Simulation summary

1. BL ScOBr: r2SCAN+rVV10 work of adhesion 0.216 J/m², interfacial shear stiffness 14.8 GPa/nm, interlayer gap d_gap (nucleus to nucleus) 2.874 Å
2. cubic YIr₂(100)/defect chalcopyrite ZnAl₂Se₄(100): r2SCAN+rVV10 (remark: this method failed a lab check: work of separation) interfacial work of separation 2.02 J/m²
3. L12 Ni₃Si(111)/hexagonal MnTe(0001): r2SCAN+rVV10 (remark: this method failed a lab check: work of separation) interfacial work of separation 1.65 J/m²
4. BL Ca(OH)₂: r2SCAN+rVV10 work of adhesion 0.45 J/m², interfacial shear stiffness 30.6 GPa/nm, interlayer gap d_gap (nucleus to nucleus) 0.557 Å
5. tetragonal Nb₃B₂(100)/body-centered cubic Ta(110): r2SCAN+rVV10 interfacial work of separation 5.03 J/m², d_min (film–substrate) 2.28 Å, contact potential difference (CPD) -0.43 eV
6. Nb(110) on YTaO4(010) (M′-fergusonite structure): r2SCAN+rVV10 (remark: this method failed a lab check: a work of adhesion's change between two substrates) interfacial work of separation 1.62 J/m², work of adhesion W_ad (at most 2γ_metal) 1.62 J/m², θ_c 110 degrees
7. tetragonal SnO₂(110)/stannite-type Cu₂CdSnTe₄(101): r2SCAN+rVV10 interfacial work of separation 1.09 J/m², d_min (film–substrate) 2.00 Å, interface dipole Δ 1.06 eV
8. film of Ru(0001) on Ta₂C(011̄1): r2SCAN+rVV10 interfacial work of separation 4.96 J/m², work of adhesion W_ad (at most 2γ_metal) 4.96 J/m², θ_c 58 degrees, interface spacing 2.09 Å
9. R-3m MgAl2Se4(0001) on P63/mmc WSe2(0001): r2SCAN+rVV10 interfacial work of separation 0.25 J/m², d_min (film–substrate) 3.67 Å, interface dipole Δ -0.07 eV
10. full-Heusler Co₂FeAl(110)/hexagonal Nb₃Se₄(101̄0): r2SCAN+rVV10 interfacial work of separation 1.79 J/m², d_min (film–substrate) 2.36 Å, contact potential difference (CPD) 1.17 eV
11. orthorhombic ScGe₂(010)/orthorhombic P(010): r2SCAN+rVV10 (remark: this method failed a lab check: work of separation) interfacial work of separation 1.18 J/m²
12. film of Y(0001) on ε-TaN-structured TaN(101̄1): r2SCAN+rVV10 (remark: this method failed its lab check) interfacial work of separation 3.36 J/m², work of adhesion W_ad (at most 2γ_metal) 2.42 J/m², θ_c 0 degrees